Computed values

DFT-r2SCAN predicts that Zr2WGe2 in P4/mbm has a lattice constant a of 6.816 Å, a lattice constant c of 3.824 Å, a density of 9.563 g/cm³, a mean distance to the nearest neighbour of 2.623 Å and a shortest distance between two atoms of 2.545 Å.
DFT-PBEsol gives Pt substituting for Ni (next to 6 Fe, 4 Mn and 4 Ni) in MnFe3Ni2 in P4mm (25% Pt) a lattice constant a of 2.837 Å, a lattice constant c of 8.784 Å, a mean distance from the doped site to its 14 nearest neighbours of 2.698 Å and a change in volume per atom of 4.041 %.
DFT-r2SCAN predicts that BMg3N3 in P4/mmm has a lattice constant a of 3.077 Å and a lattice constant c of 7.845 Å.
DFT-r2SCAN gives Al substituting for Si (site 3 of 5) in Sn6GeSi5 in Pm (1 in 10) a lattice constant a of 7.412 Å, a lattice constant b of 4.250 Å, a lattice constant c of 10.51 Å, a mean distance from the doped site to its 4 nearest neighbours of 2.546 Å and a change in volume per atom of 0.755 %.
DFT-r2SCAN gives Sn incorporated on the Cr sublattice in C15 Cr2Nb in Fd-3m (1-in-16 replacement) a lattice constant a of 6.977 Å, a mean distance from the doped site to its 6 nearest neighbours of 2.622 Å and a change in volume per atom of 2.749 %.
DFT-r2SCAN predicts that Pt substituting for Cu in AuCuSi in F-43m (1 in 8) has a lattice constant a of 5.759 Å, a mean distance from the doped site to its 4 nearest neighbours of 2.471 Å and a change in volume per atom of 0.678 %.
DFT-HSE06 gives CuS4SrTa in P21/m a lattice constant a of 5.713 Å, a lattice constant b of 8.867 Å and a lattice constant c of 7.682 Å.
DFT-r2SCAN predicts that P substituting for Se in AgAl3As2Se2 in P-4m2 (1 in 8) has a lattice constant a of 3.975 Å, a lattice constant c of 11.94 Å, a mean distance from the doped site to its 4 nearest neighbours of 2.364 Å and a change in volume per atom of -0.921 %.